Q: What does LAK give for ordered In2Al0.5Ga0.5PBi2 (C222) (remark: doubtful: it includes the strain energy of another functional's geometry)?
A: The mixing enthalpy with respect to I-4m2 In2GaPBi2 and I-4m2 In2AlPBi2 is 0.541 meV atom⁻¹.